Task: estimate the optB88-vdW//rev-vdW-DF2 result for the formation of MoO(NH2)* and HCl* from MoO(HCl)(NH2)* on the Mo/N-terminated (001) facet of β-phase Mo2N (remark: this method puts whole depositions too far uphill).
Answer: reaction energy relative to isolated adsorbed species, without coadsorbate interactions -0.82 eV

Task: estimate the r2SCAN+rVV10 result for the reaction Cl* + SiMe3* → SiMe3Cl (ligand's removal by a reducing agent's fragment; following SiMe3Cl → SiMe3* + Cl*; the grafted Si is bonded to three Mo of the surface) on clean Mo(110) (surface cell area 1.12 nm²) (remark: not checked against measurements).
Answer: ΔE to the non-interacting products (reaction energy) 2.65 eV, pre-desorption reaction energy (to adsorbed products) 1.87 eV and desorption energy E_des (gaseous product) 0.78 eV

Q: What does r2SCAN+rVV10//rev-vdW-DF2 give for the reaction C2H4* → 2 CH2* on Si-terminated tetragonal MoSi2(112) (remark: not checked against measurements)?
A: The reaction energy relative to isolated adsorbed species, without coadsorbate interactions is 0.08 eV.

Task: estimate the RPBE//r2SCAN+rVV10 result for the reaction SiH3(g) + H* → SiH4(g) (abstraction by a radical) at a surface Ge atom on H-covered Ge(111) (surface cell area 1.25 nm²) (remark: not checked against measurements; its electronic state is in doubt).
Answer: energy of reaction from isolated reactants to adsorbed products, before any product desorbs -0.79 eV and desorption energy E_des (gaseous product) -0.14 eV

Task: estimate the RPBE//r2SCAN+rVV10 result for the reaction MoOCl4 → MoOCl3* + Cl* on clean Ir(111) (1.02 nm² surface unit cell) (remark: not checked against measurements; other bonds change too).
Answer: reaction energy to the adsorbed products, relative to the separated reactants -0.78 eV

Q: What does RPBE//rev-vdW-DF2 give for the reaction Ti(N(CH3)2)2Cl* + AlH(CH3)2Cl* → Ti(N(CH3)2)2(CH3)Cl* + AlH(CH3)Cl* on Al-terminated γ-TiAl(110) (remark: this method puts whole depositions too far uphill; a bond is so stretched that an adsorbate may be little more than its pieces)?
A: The reaction energy relative to isolated adsorbed species, without coadsorbate interactions is 0.10 eV.

Q: What does RPBE//rev-vdW-DF2 give for the fragmentation of adsorbed CHCCHCHC into CCHCHC and CH adspecies on Si-terminated NbSi2(10-12) (remark: not checked against measurements)?
A: The reaction energy relative to isolated adsorbed species, without coadsorbate interactions is -0.30 eV.

Task: estimate the RPBE//rev-vdW-DF2 result for *SiClN(C(CH3)(NCH3))(CH3) dissociation to *SiN(C(CH3)(NCH3))(CH3) + *Cl on the Si termination of RhSi(011) (MnP-type cell with b < a < c) (remark: not checked against measurements).
Answer: reaction energy relative to isolated adsorbed species, without coadsorbate interactions -0.38 eV

Task: estimate the optB88-vdW//r2SCAN+rVV10 result for the reaction WOCl4 → WCl4* + O* on bare W(110) (1.13 nm² cell) (remark: not checked against measurements).
Answer: reaction energy to the adsorbed products, relative to the separated reactants -5.59 eV

Task: estimate the optB88-vdW//rev-vdW-DF2 result for the reaction AlH(CH3)2* + TiF4* → AlH(CH3)2F* + TiF3* on the Al-terminated Al3Ti(110) surface (remark: this method puts whole depositions too far uphill).
Answer: reaction energy relative to isolated adsorbed species, without coadsorbate interactions 0.37 eV

Q: What does rev-vdW-DF2 give for the reaction CH2CCCHCHC* → CHCCCHCHC* + H* on Rh(211) (remark: not checked against measurements)?
A: The reaction energy relative to isolated adsorbed species, without coadsorbate interactions is -0.05 eV.

Task: estimate the rev-vdW-DF2 result for the reaction Ru(cyclo[CCHCHCHCHCH])(chd)* → Ru(chd)* + cyclo[CCHCHCHCHCH]* on Al-terminated RuAl(100) (chd: 1,3-cyclohexadiene) (remark: this method puts whole depositions too far uphill).
Answer: reaction energy relative to isolated adsorbed species, without coadsorbate interactions 0.25 eV